Simulation summary

[ωB97M-V//ωB97X-D3(BJ)] gas-phase dissociative ionization e⁻ + iPr-fmd → (CH3)2CHNCNCH(CH3)2 + H⁺ + 2 e⁻, parent molecule: the neutral radical of the N,N'-diisopropylformamidinato ligand (remark: not checked against measurements): thermochemical threshold energy at 0 K = 14.90 eV
[ωB97M-V//ωB97X-D3(BJ)] the gas-phase dissociation YF2⁺ → YF⁺ + F (remark: not checked against measurements): dissociation energy at 0 K = 6.45 eV
[DFT (PBEsol)] cubic In₂O₃, vacancy-Hf pair (VIn–HfIn), ground-state configuration along the migration path (remark: not checked against measurements): relaxation volume (charge -2, Fermi level at the valence band top) = 3.1 Å³, relaxation volume (charge -2, Fermi level at the conduction band bottom) = -7.5 Å³
[RPBE] single Rh adatom on the Rh_0.75Ru_0.25 surface alloy on Rh(111) (alloyed in the top layer only) (remark: not checked against measurements; the added element's arrangement is assumed): hopping diffusion barrier in the easiest direction = 0.447 eV
[DFT (PBEsol)] Cl substituting for Al at the coincidence interface of NiAl(110) with bcc Ta(110), one solute per 0.70 nm² of interface, lattice-matched at 2:3 surface cells with a 0° twist, mismatch strain of 0.1% and 0.1% taken up by Ta (remark: the same calculation in r2SCAN missed its lab check; an idealized interface, with no sites tried inside the Ta; the conductor would break within itself first): Rice-Wang change in the work of separation per solute atom (negative if embrittling) (solute on the NiAl fracture surface) = -1.64 eV
[HSE06-D3(BJ)//r²SCAN+rVV10] amorphous Al₂O₃ with 7.2 OH/nm², reaction O-H* + MoCl5 → O-MoCl4* + HCl at a full inhibitor layer of pyrrole (bound by pyrrole + OH* → C4H4N* + H2O; 2.7 per nm²), simulation cell cross-section 1.11 nm² (remark: not checked against measurements; from a constrained structure, not a true saddle; its electronic state is in doubt; one patch of a glass that a learned potential made; the slab has a lower form; the true top may be higher): transition-state energy (relative to the separated reactants) = -1.00 eV, activation barrier (from the adsorbed state) = 0.72 eV, shift of the transition-state energy by the inhibitor (inhibited less uninhibited surface, each at its best site) = 0.45 eV
[ωB97M-V//ωB97X-D3(BJ)] gas-phase negative ion formation via e⁻ + MoCl₄I → MoCl₃I + Cl⁻ (remark: not checked against measurements): thermochemical threshold energy at 0 K = -1.85 eV
[RPBE ΔSCF on r²SCAN+rVV10 geometries] gaseous tetrafluoroethylene (C2F4), F atom (bonded to C; one of 4 alike), free molecule: core-level F 1s binding energy (from the vacuum level, calibrated to one measured line) = 694.69 eV, core-level F 1s binding-energy shift (relative to F bonded to H in gaseous HF) = 0.38 eV